Computed values

Within DFT (PBEsol), MoIr3 [P63/mmc] is found to have a density of states within about 0.4 eV of the Fermi level of 0.611 states/eV per atom.